hybrid DFT (HSE06) run on SnInTlHgBr4 (Cm) finished: theoretical band gap = 2.0 eV
rev-vdW-DF2 run on Ti3Pt3Ge2Pb (I-4m2) finished: theoretical band gap = 0.9 eV